Computed values

## Nb7Rh (R-3m, no. 166)
r2SCAN results
theoretical band-gap energy: 0.0 eV

## KO2Sc (R-3m, no. 166)
HSE06 results
theoretical band-gap energy: 5.4 eV

## CrIn7O32V8 (C2/m, no. 12)
HSE06 results
theoretical band-gap energy: 4.4 eV

## Sr3TeO6 (P21/c)
HSE06 results
theoretical band-gap energy: 5.2 eV

## BMnO3 (C2/c, no. 15)
HSE06 results
theoretical band-gap energy: 2.6 eV

## Ca4Sb2Te (I-42d, no. 122)
HSE06 results
theoretical band-gap energy: 1.9 eV

## Cd2MgTe3 (Cc, no. 9)
HSE06 results
theoretical band-gap energy: 2.1 eV

## Ba3La4O9 (Cc, no. 9)
DD-RSH-CAM with spin-orbit coupling results
theoretical band-gap energy: 6.2 eV

## Ge2N3Na (Cmc21, no. 36)
an optimally tuned hybrid with spin-orbit coupling results
theoretical band-gap energy: 4.5 eV

## NaAg16Cu7P8S32 (I-4)
r2SCANh results
theoretical band-gap energy: 2.2 eV

## Pt2Ru (Immm, no. 71)
r2SCAN results
theoretical band-gap energy: 0.0 eV

## C2Y3 (P-3m1, no. 164)
rev-vdW-DF2 results
theoretical band-gap energy: 0.0 eV

## Be4Cd3P16Sn8W (I-4, no. 82)
HSE06 results
remark: without spin-orbit coupling
theoretical band-gap energy: 0.0 eV

## CuNbS2 (P63mc, no. 186)
HSE06 results
theoretical band-gap energy: 0.3 eV

## Ir3LaTi2 (P6/mmm, no. 191)
r2SCAN results
theoretical band-gap energy: 0.0 eV

## Br2Cs4O (I4/mmm, no. 139)
HSE06 results
theoretical band-gap energy: 1.8 eV

## InS3Y (P212121, no. 19)
HSEsol results
theoretical band-gap energy: 2.8 eV

## AgAl2CuTe4 (I-4, no. 82)
HSEsol results
theoretical band-gap energy: 2.1 eV

## KSbTe2 (R-3m)
r2SCANh results
theoretical band-gap energy: 1.3 eV

## F48Ge3S8V (P-1, no. 2)
HSE06 results
theoretical band-gap energy: 3.5 eV

## BeGa8N8O16Zn15 (P1, no. 1)
B3LYP results
theoretical band-gap energy: 3.0 eV

## AlGeTa4 (I422, no. 97)
r2SCAN results
theoretical band-gap energy: 0.0 eV

## N6WZr3 (Ibca, no. 73)
HSE06 results
theoretical band-gap energy: 1.5 eV

## Ca2N2Pt (I4/mmm, no. 139)
HSE06 results
theoretical band-gap energy: 1.0 eV

## K3NaSn3Se8 (P4/nbm)
HSE06 results
theoretical band-gap energy: 2.4 eV
observed: K3NaSn3Se8 (tetragonal): band gap 2.2 eV

## Ag2Mg3 (R-3m, no. 166)
r2SCAN results
theoretical band-gap energy: 0.0 eV

## Cu2GeMgSTe3 (Cm, no. 8)
HSE06+D3 results
theoretical band-gap energy: 1.2 eV

## ZnAlSbTe (Pmn21)
HSE06+D3 results
theoretical band-gap energy: 2.1 eV

## ZrFe4Al (F-43m)
r2SCAN results
theoretical band-gap energy: 0.0 eV

## AlNaSe2 (I-42d, no. 122)
r2SCAN results
theoretical band-gap energy: 3.4 eV

## sodium zirconium oxide (C2/m, no. 12)
r2SCAN results
theoretical band-gap energy: 5.0 eV

## calcium indium oxide (Fd-3m, no. 227), start: r²SCAN
GW (G0W0 from r2SCAN) results
theoretical band-gap energy: 4.1 eV
observed: CaIn2O4 (Pnma): band gap 3.2 eV (powder, approximate, RuO2-loaded photocatalyst)